First-principles data

Cu3InO2 (space group R-3m, No. 166); DFT-PBEsol; lattice constant a 5.743 Å; lattice constant c 9.731 Å
CsI (space group Fm-3m, No. 225), (001) surface plane, 15.6 Å film; LDA (VWN) (remark: doubtful: it includes the strain energy of another functional's geometry); surface energy 0.11 J/m²
Sc2O3 (space group R-3c, No. 167), (0001) surface plane, 9.4 Å film; vdW-DF2; ionization energy 8.31 eV
ZnAgMg2 (space group Fm-3m, No. 225); PBE+D3; density of states within about 0.4 eV of the Fermi level 0.265 states/eV per atom
Ge4Si (space group I-4m2, No. 119), neutral Va(Ge) center (site 2 of 5), 50-atom cell, Si-rich; DFT-r2SCAN; formation energy 3.57 eV
GaNdO3 (space group R-3c, No. 167); MACE-MPA-0 (machine-learned potential); formation energy -2.78 eV per atom
Al3Pt2 (space group P-3m1, No. 164), neutral Va(Al) center (11-fold site), 30-atom cell, Pt-rich; DFT-PBEsol; formation energy 1.22 eV
Pb3SSeTe (space group I4mm, No. 107), (110) surface plane, 9.3 Å film; DFT-r2SCAN; electron affinity 3.55 eV
Mo3CP2 (space group R32, No. 155), (10-10) surface plane, 4.7 Å film; DFT-PBEsol; calculated band gap 0.00 eV
Ti3Nb2N5 (space group Immm), (001) surface, 7.6 Å film; r²SCAN+rVV10 (remark: doubtful: it includes the strain energy of another functional's geometry); surface energy 2.97 J/m²
WSSe (space group Cm, No. 8), 2D form, 1 layer; PBE+D3(BJ); electron affinity 3.62 eV
MoWSe4 (space group P-6m2, No. 187), neutral Va(Mo) center, 24-atom cell, from the pure elements; DFT (LDA) (remark: doubtful: it includes the strain energy of another functional's geometry); formation energy 5.45 eV